According to RPBE//r²SCAN+rVV10, the reaction HI(g) → I(surface) + 1/2 H2(g) on I adsorbed on clean Al(111), coverage 1.2 nm⁻² (0.83 nm² cell) (remark: r2SCAN+rVV10 missed its lab check) has an average reaction energy from zero to this coverage of -1.00 eV.
At the optB88-vdW//rev-vdW-DF2 level, SiCH3(a) → CH3(a) + Si(a) on the Al-terminated (001) face of θ-CuAl2 (remark: not checked against measurements) shows a reaction energy at infinite separation of the adsorbed species of -0.13 eV.
According to DFT (r2SCAN), Si substituting for Al at the coincidence interface of RuAl(110) with Si-terminated 3C-SiC(111) (one solute atom per 1.64 nm², matched at 13:20 surface cells, rotated by 16.1°, SiC strained by 0.8% and -1.3%) (remark: not checked against measurements; an idealized interface, with no sites tried inside the SiC; the host has moments that may be an artifact; includes a transfer of charge that parted faces wouldn't have) has an impurity segregation energy to the cleaved SiC face from substitutional solution in bulk RuAl (negative favours segregation) of 2.34 eV.
According to PBE0-D3(BJ), gaseous GaCl2(NH2) has a d(Ga-Cl), centre to ligand of 2.115 angstrom, a d(Ga-N), centre to ligand of 1.783 angstrom, an IAO atomic charge at the Ga center of 0.92 e and a Bader charge of the central Ga atom of 1.65 e.
According to PBEsol on r²SCAN+rVV10 geometries, the 12-formula-unit anatase TiO2 cell containing 1 Pb_Ti and 1 oxygen vacancy (V_O) (lowest arrangement found, stress-free, space group P1, the ideal anatase cell's axes a ≤ b) (remark: not checked against measurements; the anatase cell is partly reconstructed) has an a-axis Born effective charge averaged over the O atoms of -2.95 e, an average O Born charge Z* parallel to b of -3.17 e and a site-averaged BEC of O along c of -2.74 e.
According to DD-PBE0, a substitutional nitrogen impurity (N_O) in an amorphous oxide of In and Ga in the atomic ratio 3:1 (mean over sites) (remark: a learned potential made the glass; not checked against measurements, and a related check on crystals missed) has a reaction energy for filling the oxygen vacancy with ½N2 (charge state +2 → -1, Fermi level at the CBM, negative if favorable) of 0.28 eV.
At the ωB97M-V//ωB97X-D3(BJ) level, the gas-phase dissociation GaMe(NMe3)⁺ → GaMe + NMe3⁺ (remark: not checked against measurements) shows a dissociation energy (T = 0 K) of 1.77 eV.
At the DFT (PBEsol) level, La3Ge3Cl2 in C2/m (r2SCAN structure, axes b < c < a) (remark: without dispersion, so weakly bound layers or chains may lie too far apart) shows an average carrier speed at the Fermi level of 3.36 ×10⁵ m/s.
According to harmonic transition-state theory on optB88-vdW//rev-vdW-DF2, CH3Br* → CH3* + Br* on the Si-terminated (10-11) surface of hexagonal MoSi2 (remark: the same calculation in rev-vdW-DF2 missed its lab check on barriers; the surface itself rearranges) has a log10 of the site-normalized backward rate constant in s⁻¹ at unit coverages, 300 °C of -9.2.
At the RPBE level, interstitial O at the Σ5 (210)[001] symmetric tilt grain boundary in fcc Cu (one O atom per 0.14 nm² of boundary, pulled along its normal at 0 K with the lateral lattice held, 30-site bicrystal 3.6 Å across at its narrowest with boundaries 12 Å apart) (remark: not checked against measurements; the boundary with O gave way in part first, so it may depend much on the loading steps) shows an ideal tensile strength change vs. pristine GB of -51.1 %.
According to DFT (PBEsol), B migration by the interstitial mechanism in Si2N2O in Cmc21 (path: the lowest for long-range travel within one plane, charge -1) (remark: not checked against measurements) has an Em of 3.19 eV, a migration volume ΔVm = ∂Em/∂P of -2.1 Å^3, a slope of migration energy vs. tensile biaxial strain in the (001) plane of 123 meV/% and a dE_m/dε (uniaxial stress ∥ [100], tensile ε > 0) of 43 meV/%.
According to one-shot HSE06 on r²SCAN+rVV10 orbitals and geometries, a free-standing (100) film of 6 cation layers cut from θ (C2/m) Al2O3 (indexed on a 11.8 × 2.9 × 5.6 Å cell, 2×1 cell, with 1 H2O taken up on each face per 33 Å² cell) (remark: not checked against measurements) has a total energy minus the energies of α-phase bulk (corundum, R-3c) and isolated H2O at 0 K of 114.6 meV per cation and an energy of the crystal that it was cut from relative to the bulk α (corundum, R-3c) phase of 45.1 meV per cation.
At the LAK + Boltzmann transport with a constant mean free path level, Sr2Rh5B4 in Fmmm (r2SCAN structure, axes a < b < c) (remark: not checked against measurements) shows a three-axis-averaged transverse orbital Δρ/ρ(0) at Bℓ = 100 T nm (ℓ the mean free path) of 1.5 %, a three-axis-averaged transverse orbital Δρ/ρ(0) at Bℓ = 1000 T nm (ℓ the mean free path) of 42 %, a longitudinal orbital magnetoresistance Δρ/ρ at Bℓ = 100 T nm, averaged over three axes of 0.67 % and a longitudinal orbital magnetoresistance Δρ/ρ at Bℓ = 1000 T nm, averaged over three axes of 18 %.
According to DFT (r2SCAN), the point defect Zr_La in hexagonal La2O3 in P-3m1 (net spin 1 μB at charge 0 and 0 μB at charge -1) has an offset ΔQ of the potential energy curve minima for charge states 0 and -1 of 2.19 amu^½ Å and a largest atomic displacement between the 0 and -1 charge states of 0.09 angstrom.
At the HSE06 ΔSCF level, a Si atom (bonded to 3 O at 1.73 to 1.74 Å; 1.8 Å from the defect's centre; 3.2 Å into the amorphous SiO2 from the interface) at an O vacancy (charge -2; 3.1 Å into the amorphous SiO2 from the interface) in a stack of bilayer of a-HfO2 on top of a-SiO2 (remark: atoms' shifts narrowly missed their lab check; one small model of the interface; the frozen core made Si's shifts 12% too large in test molecules; not converged with the cell's size) shows a Si 2p core-level shift with respect to the mean binding energy in the interior of a-SiO2 without the defect of -3.99 eV.
According to DFT (PBEsol), w-AlN with 6.25% Hf and 2.08% compensating vacancies on the cation sublattice ((0001) film at +3% biaxial strain, one quasi-random Al44Hf3N48 cell) (remark: not checked against measurements) has an a of 3.242 angstrom and a unit-cell parameter c of 4.875 angstrom.
According to ωB97M-V//ωB97X-D3(BJ), the dissociative attachment process e + SO(OH) → O + S(OH)⁻ in the gas phase (remark: not checked against measurements) has a thermodynamic threshold (T = 0 K) of 3.37 eV.
According to HSE06 + Boltzmann transport with a constant mean free path, MoP2 in Cmc21 (r2SCAN structure, axes a < c < b) (remark: the same calculation in r2SCAN missed its lab check; a component's sign depends on the scattering that is assumed; so anisotropic that a polycrystal's value can lie far from the mean) has a low-field Hall coefficient R0 for H ∥ a at T = 295 K of -24.8 ×10⁻¹⁰ m³/C, an initial slope dρ_H/dB of the ordinary Hall resistivity for B ∥ b at 295 K (negative if electron-like) of 15.5 ×10⁻¹⁰ m³/C, a weak-field ordinary Hall constant at 295 K for a c-axis field (positive if hole-like) of -36.1 ×10⁻¹⁰ m³/C and an ordinary ⟨RH⟩ (295 K, B → 0, orientation average) of -15.1 ×10⁻¹⁰ m³/C.
According to ωB97X-D3(BJ), gaseous AsHI⁺ (singlet, cation of: hydridoiodoarsenic) has a harmonic frequency 1 of 3 (lowest to highest) of 332 1/cm, a harmonic frequency 2 of 3 (lowest to highest) of 772 1/cm and a harmonic frequency 3 of 3 (lowest to highest) of 2259 1/cm.
At the hybrid DFT (HSE06) level, the point defect Sb_B in cubic BAs in F-43m shows a 0–0 transition energy for hole capture starting from charge state +1 of 0.99 eV, a reorganization energy for hole capture by the q = +1 defect of 0.08 eV, a mean energy of the phonons coupled to hole capture by a centre of charge +1 of 46 meV, a Huang–Rhys factor (lower bound) for hole capture in the +1 charge state of 1.7, a classical hole capture barrier from the configuration coordinate diagram (initial charge +1) of 2.73 eV and a peak photon energy emitted if hole capture by the +1 charge state is radiative of 0.91 eV.
According to PBEsol on r²SCAN+rVV10 geometries, substitutional Nd on the Al site at the 180° domain wall lying in the (10-10) plane of wurtzite AlN (IDB* (zigzag) domain wall, total defect charge q = 0, one per 93 Å² of wall area, no bowing or kinks during wall motion) (remark: not checked against measurements) has a domain-wall step barrier through the defect, easier direction of 3.105 eV, an Ea for the wall step through the defect, harder direction of 3.183 eV, a ΔE_barrier for the DW to pass the defect, overall, easier direction of 3.202 eV, a highest overall energy barrier for domain-wall motion past the defect in the harder direction of 3.235 eV and a domain-wall propagation barrier in the absence of the defect, at equal wall area of 2.868 eV.
At the LAK + defect scattering theory level, off-center Nb on Co's site in CoSi2 in Fm-3m (remark: not checked against measurements) shows a residual resistivity increase per at.% of defects, dilute limit of 19.6 μΩ cm per at.%.
At the r²SCAN+rVV10 level, one Li atom adsorbed on free-standing monolayer h-BN perforated by a six-atom (one-ring) hole (where it lands) (remark: this method missed its lab check) shows a vertical distance from the sheet midplane of 0.01 angstrom.
According to RPBE on rescaled r²SCAN geometries, the Al-N pair (Al on Mo's site and interstitial N) in Mo in Im-3m (108-site supercell, 3.53 Å apart, sharing 2 host neighbours, N beside 6 Mo) (remark: not checked against measurements; the interaction reaches far, so further shells and periodic images may matter) has a binding energy (positive for attraction) of 0.146 eV.
According to rev-vdW-DF2, an ordered monolayer of the phosphonic acid C8H19O3P (R-PO(OH)2 → RPO3* + H2, R = octyl) on pristine Co(0001) (remark: not checked against measurements; a small difference, which magnifies errors) has an incremental reaction energy per added molecule (3.17 → 3.81 nm⁻², negative if exothermic) of -0.4 eV and an incremental reaction energy per added molecule (3.81 → 4.76 nm⁻², negative if exothermic) of -4.0 eV.
At the DFT-LDA level, rutile TiO2 ((111) film strained 50% of the way to the lattice of RuO2, space group C2/m) (remark: not checked against measurements; its symmetry isn't settled) shows an energy cost of straining the stress-free cell of 7.8 meV per formula unit, a mean of the two in-plane principal stresses (tension taken as positive) of -2.3 GPa, an in-plane misfit strain from the basal lattice constant (tensile positive) of -1.33 % and an in-plane misfit strain from the c lattice constant (tensile positive) of 2.71 %.
At the harmonic transition-state theory on RPBE//rev-vdW-DF2 level, CH2NH* dissociation to CHNH* + H* over the Ru/Si-terminated CsCl-type RuSi(110) slab shows a 200 °C forward rate constant, log10(k/s⁻¹) of 6.5, a 300 °C forward rate constant, log10(k/s⁻¹) of 7.7, a 400 °C forward rate constant, log10(k/s⁻¹) of 8.5, a log10 of the site-normalized backward rate constant in s⁻¹ at unit coverages, 300 °C of 6.6 and a base-10 logarithm of the reactive sticking coefficient at 300 °C of -7.6.
According to hybrid DFT (HSE06), the point defect Mo_In in ordered In0.125Al0.875N in Cm (an ordered alloy, with the pure elements as reservoirs) (remark: a hybrid suits this metal reservoir poorly; not checked against measurements) has an E_form at the VBM (q = -1) of 5.95 eV.
According to PBEsol ΔSCF on r²SCAN+rVV10 geometries, a surface Zn atom (bonded to 3 O; 1.9 Å below the surface's top heavy atom; one of 2 alike) of bare a-InGaZnO4 surface (remark: its lab check passed, but had no case like this; one small patch, and a learned potential made the glass) has a Zn 2p3/2 BE shift from the substrate signal of 0.95 eV.
According to ωB97M-V/SMD//B3LYP-D4 with no outer waters, the aqueous [CrO2(O2)(OH)]⁻ ion (roughly trigonal bipyramidal, singlet, ligand bound by 2 O; ligand, in any protonation state: peroxide) has a Cr partial atomic charge (IAO) of 1.42 e, a q_IAO(O2 ligand) of -0.84 e, an average oxo ligand charge (IAO) of -0.57 e, a q_IAO(OH ligand) of -0.44 e and a max q_IAO(H) of 0.400 e.
At the ωB97M-V//PBE0-D3(BJ) in PySCF level, the gas-phase reaction HfCl3(O2CH) → HfHCl3 + CO2 (remark: not checked against measurements; the saddle lies below the separated products) shows a one-step enthalpic barrier at 298 K of 180.0 kJ mol⁻¹.
At the r²SCAN+rVV10 level, the reaction Cl* + H* → HCl(g) (recombinative desorption) at the two atoms of one dimer (Si-Cl and Si-H) on otherwise hydrogen-covered silicon (001)-(2×1) surface (2.36 nm² cell) shows a ZPE correction to the reaction energy, with separated products as the final state of -0.08 eV.